{"compound": "IrLiRbCl6", "space_group": "P-31c, trigonal", "method": "PET-OMat-S (machine-learned potential)", "formation energy [eV/atom]": -1.29}
{"compound": "AlFe2Mn", "space_group": "F-43m, cubic", "method": "hybrid DFT (HSE06)", "remark": "not the ground state", "theoretical band gap [eV]": 0.00}
{"compound": "alpha-tin monoselenide", "system": "+6.75% [100]/[001] shear strain", "expt.": "unstrained SnSe (orthorhombic, distorted NaCl, Pnma): hole mass = 0.15 m_e", "method": "SG4", "hole mass (harmonic mean over directions) [m_e]": 0.274}
{"compound": "CoMn", "space_group": "R-3m, rhombohedral", "method": "MEAM (force field)", "remark": "not the ground state", "volume [Å³/atom]": 11.5}
{"compound": "ordered Hf0.5Zr0.5V2", "space_group": "Cm, monoclinic", "method": "DFT-LDA", "theoretical band gap [eV]": 0.00}
{"compound": "ScBN2", "space_group": "P-6m2, hexagonal", "method": "r2SCAN+rVV10", "density of states within about 0.4 eV of the Fermi level [states/eV per atom]": 0.278}
{"compound": "Zr2NbCr3N6", "space_group": "P3m1, trigonal", "method": "DFT (PBEsol)", "density [g/cm³]": 7.192, "mean distance to the nearest neighbour [Å]": 2.115, "lattice constant a [Å]": 3.084, "lattice constant c [Å]": 14.45, "mean distance from the Zr site to its 6 nearest neighbours [Å]": 2.232}
{"compound": "Cd2Cu2Ba2O5", "space_group": "C2/m, monoclinic", "method": "GAM", "hole mass (harmonic mean over directions) [m_e]": 2.802}
{"compound": "SnLa2Cl2", "space_group": "R-3m, rhombohedral", "method": "CAM-B3LYP", "theoretical band gap [eV]": 3.25}
{"compound": "PtZn2Al", "space_group": "P63/mmc", "method": "optB86b-vdW", "density of states within about 0.2 eV of the Fermi level [states/eV per atom]": 0.219}
{"compound": "Sn3TaSSe7", "space_group": "P3m1, trigonal", "method": "SCAN+rVV10", "density of states within about 0.4 eV of the Fermi level [states/eV per atom]": 0.207}
{"compound": "ZrAuAl", "space_group": "Pnma", "method": "DFT (PBEsol)", "volume [Å³/atom]": 18.1}
{"compound": "C14H14N4O6", "space_group": "P-1, triclinic", "system": "+1.5% uniaxial strain parallel to [100]", "method": "rVV10", "theoretical smallest direct gap [eV]": 1.890}
{"compound": "HgMn2S2Te", "space_group": "I-4m2, tetragonal", "method": "hybrid DFT (HSE06)", "remark": "not the ground state", "net magnetic moment [μB/atom]": 1.67}
{"compound": "GePBr", "space_group": "P63mc, hexagonal", "method": "PBEsol+D3(BJ)", "theoretical band gap [eV]": 0.21}
{"compound": "InPd5Zr4", "space_group": "P4/mmm, tetragonal", "method": "r2SCAN+D3(BJ)", "volume [Å³/atom]": 18.2}
{"compound": "La2MgSiO6", "space_group": "R-3, rhombohedral", "method": "AM05", "theoretical smallest direct gap [eV]": 4.174}
{"compound": "Ni9ScY2", "space_group": "R-3m, rhombohedral", "system": "under 4.5 GPa", "method": "DFT (PBEsol)", "lattice constant a [Å]": 4.783, "lattice constant c [Å]": 23.81, "density [g/cm³]": 7.929, "mean distance to the nearest neighbour [Å]": 2.473, "shortest distance from Ni to its first shell of neighbours [Å]": 2.371, "longest distance from Ni to its first shell of neighbours [Å]": 3.075}
{"compound": "NiFeRh2Zr8", "space_group": "P4212, tetragonal", "system": "biaxially strained by -2.25% in the (001) plane", "method": "MACE-MPA-0 (machine-learned potential)", "volume [Å³/atom]": 19.1}
{"compound": "RbSbTe2", "space_group": "R3m, rhombohedral", "method": "DFT (PBEsol)", "elastic constant C13 [GPa]": 19.09, "elastic constant C33 [GPa]": 48.73, "elastic constant C44 [GPa]": 17.13, "Poisson's ratio (Hill average)": 0.275, "longitudinal speed of sound in a polycrystal [km/s]": 3.024, "transverse speed of sound in a polycrystal [km/s]": 1.685}
{"compound": "Mg2Sn2SiO8", "space_group": "C2/m", "method": "vdW-DF3-opt1", "theoretical smallest direct gap [eV]": 2.667}
{"compound": "Ni3Ir3W2", "space_group": "P-6m2, hexagonal", "method": "SevenNet-l3i5 (machine-learned potential)", "lowest optical phonon at the zone centre (negative if imaginary) [cm⁻¹]": 71.84}
{"compound": "AlAuAg", "space_group": "Amm2, orthorhombic", "method": "TM", "remark": "doubtful: it includes the strain energy of another functional's geometry", "formation energy [eV/atom]": -0.18}
{"compound": "GaAlS2Te", "space_group": "Imm2, orthorhombic", "method": "hybrid DFT (HSE06)", "theoretical band gap [eV]": 2.94}
{"compound": "Ba3GeAlSn2", "space_group": "Imm2, orthorhombic", "system": "ε = -4.5% along [100], all other strain components zero", "method": "hybrid DFT (HSE06)", "density of states within about 0.2 eV of the Fermi level [states/eV per atom]": 0.463, "energy relative to the unstrained cell [meV/atom]": 16.48, "uniaxial stress, positive in tension [GPa]": -3.581}
{"compound": "Sc4Sb3Se", "space_group": "Cmmm, orthorhombic", "method": "DFT (r2SCAN)", "volume [Å³/atom]": 24.3}
{"compound": "Cu2Pt2Co3", "space_group": "C2/m, monoclinic", "method": "EAM (force field)", "shear modulus (Hill average) [GPa]": 53.65, "Young's modulus (Hill average) [GPa]": 146.3, "Poisson's ratio (Hill average)": 0.363, "longitudinal speed of sound in a polycrystal [km/s]": 4.276, "transverse speed of sound in a polycrystal [km/s]": 1.981, "elastic Debye temperature [K]": 289.8}
{"compound": "LaFCl2", "space_group": "P63/mmc, hexagonal", "system": "biaxially strained by -1.6% in the (0001) plane", "method": "r2SCAN+D3(BJ)", "volume [Å³/atom]": 23.4}
{"compound": "BiLaO2", "space_group": "R-3m, rhombohedral", "method": "MACE-MPA-0 (machine-learned potential)", "elastic constant C44 [GPa]": 6.93, "Poisson's ratio (Hill average)": 0.396}
{"compound": "Ga3CoZr4", "space_group": "Pmm2, orthorhombic", "method": "PET-OMat-S (machine-learned potential)", "formation energy [eV/atom]": -0.52}
{"compound": "Hf2FeIn", "space_group": "P4/mmm", "method": "SCAN", "density of states within about 0.2 eV of the Fermi level [states/eV per atom]": 0.778}
{"compound": "Ni5Fe", "space_group": "C2/m, monoclinic", "method": "vdW-DF2", "density of states within about 0.2 eV of the Fermi level [states/eV per atom]": 1.039, "spin polarisation near the Fermi level [%]": -67.78, "largest spin moment on one atom [μB]": 2.555}